Calculated properties

Q: What does r²SCAN give for ZrAuSn₂ (P4/mmm, no. 123)?
A: The spectral extent of optical hyperbolicity is 0.00 eV and the mean interband ε″ (800–2500 nm) is 45.

Task: estimate the r2SCAN+rVV10 result for Sr₂IrN (I4̄2d, no. 122).
Answer: average Bader volume of Sr 27.7 Å³, average Bader volume of Ir 37.3 Å³ and average Bader volume of N 13.2 Å³

Q: What does r²SCAN give for La₂Ag₂Al₃ (Cmcm, no. 63)?
A: The formation enthalpy is -0.37 eV atom⁻¹.

Q: What does r2SCAN+rVV10 give for C₁₇H₁₁MnN₅S₂ (C2/c, no. 15)?
A: The magnetic moment is 0.14 μ_B/atom.

Task: estimate the r²SCAN result for Ac₂AgAu₃ (Pmm2, no. 25).
Answer: ρ × λ (worst axis) 20.5 ×10⁻¹⁶ Ω m²

Task: estimate the HSE06 result for Co₅MnS₈ (F4̄3m, no. 216).
Answer: computed bandgap energy 1.55 eV

Task: estimate the HSE06 result for Ag₄SnF₁₀ (I4/m, no. 87).
Answer: maximum absolute local magnetic moment on Ag (atomic-sphere integration) 0.35 Bohr magnetons and maximum absolute local magnetic moment on F (atomic-sphere integration) 0.19 Bohr magnetons

Task: estimate the r2SCAN+rVV10 result for Ag₂SnSe₂ (C2/c, no. 15).
Answer: DOS at the Fermi level (SOC included) 0.02 per eV per atom

Task: estimate the r²SCAN result for TiZnInGa (Pmmm, no. 47).
Answer: 400–700 nm absorption cross section per volume of a sphere in water in the small-particle limit 11 μm²/μm³ and 700–1350 nm absorption cross section per volume of a sphere in water in the small-particle limit 4.8 μm²/μm³

Task: estimate the r²SCAN result for ScMg₂In (P4/mmm, no. 123) (remark: metallic, and in good metals electrons carry most of the heat).
Answer: bulk modulus divided by modulus of rigidity 1.94, longitudinal acoustic velocity 4.91 km/s, transverse speed of sound 2.71 km/s, average sound velocity 3.02 km/s, Debye temperature 321 K and minimum phonon thermal conductivity 0.73 W m-1 K-1

Task: estimate the r²SCAN result for Cr₃Ir₅ (Cmmm, no. 65).
Answer: magnetization 0.069 T and spin polarization at EF 11 %

Q: What does r²SCAN give for Pd₃Au₄Zn₂ (C2/m, no. 12)?
A: The ρ × λ (worst axis) is 17.9 ×10⁻¹⁶ Ω m².

Q: What does r2SCAN shifted to the HSE06 gap give for Rb₂ReClF₅ (I4mm, no. 107)?
A: The RI (long-wavelength limit) is 1.55, the electronic part of the relative permittivity (εel) is 2.40, the refractive index at 589 nm is 1.56, the optical birefringence (λ → ∞) is 0.062, the 589 nm birefringence is 0.068 and the Abbe's number is 56.

Task: estimate the r²SCAN result for Ba₆SrCa₂ (Fmmm, no. 69).
Answer: Ca magnetic moment 0.04 Bohr magnetons

Q: What does r²SCAN give for Sc₂NiIr₅B₂ (P4/mbm, no. 127)?
A: The formation enthalpy is -0.75 eV atom⁻¹.

Task: estimate the r²SCAN result for β1-Mg₃In.
Answer: NN Mg–In separation 3.13 Å and first-neighbor distance r(Mg–Mg) 3.14 Å

Task: estimate the r²SCAN result for Sr6Au5 (Immm).
Answer: ε1 at 633 nm -6.5 and imaginary part of the dielectric function at 633 nm 4.6

Q: What does HSE06 give for BiRhS (P2₁3, no. 198)?
A: The computed smallest valence-to-conduction band separation at the same k-point is 1.31 eV, the computed energy gap including spin-orbit interaction is 0.75 eV and the computed lowest direct bandgap including spin-orbit interaction is 1.11 eV.

Q: What does r²SCAN give for W₂AlB (P6₃/mmc, no. 194)?
A: The unscreened intraband plasma energy is 5.09 eV, the minimum principal-axis bare plasma energy ħω_p,min is 3.16 eV, the energy of the lowest-lying plasmon is 22.78 eV, the solar absorptance αs (opaque) is 48 %, the light transmittance τv of a 10 nm layer is 31 % and the spectral extent of optical hyperbolicity is 0.07 eV.

Task: estimate the r²SCAN result for BaSrCa₂Au (P4/mmm, no. 123).
Answer: magnetization 0.013 T and spin polarization at EF 0.0 %

Task: estimate the r²SCAN result for V₄SnC₂S (P6̄m2, no. 187).
Answer: NN V–C separation 2.03 Å, NN V–S separation 2.43 Å and NN V–Sn separation 2.90 Å

Task: estimate the r²SCAN result for Ti₂Pt₈Si (Immm, no. 71).
Answer: ħω_p 1.87 eV, square root of the mean-square Fermi velocity 3.21 ×10⁵ m/s, ρλ 53.7 ×10⁻¹⁶ Ω m², lowest plasma frequency ωp 1.74 eV, largest principal value of ωp 2.04 eV and product of resistivity and electron mean free path along the most favourable axis 39.4 ×10⁻¹⁶ Ω m²

Q: What does r2SCAN+rVV10 give for Tl₄GaBr₅ (I4/mmm, no. 139)?
A: The hole effective mass in the ab plane is 0.43 m_e and the c-axis hole effective mass is 3.3 m_e.

Q: What does r2SCAN+rVV10 give for C₆H₅Ag₂BrO₅S (P2₁/c, no. 14)?
A: The sulfur electric field gradient (Vzz) is -1.45 ×10²¹ V/m², the asymmetry parameter of the electric field gradient at S is 0.83, the absolute value of the nuclear quadrupole coupling constant of sulfur is 2.43 MHz, the position of the highest-frequency peak in the sulfur NQR spectrum is 1.35 MHz, the bromine electric field gradient (Vzz) is 70.0 ×10²¹ V/m² and the asymmetry parameter of the electric field gradient at Br is 0.12.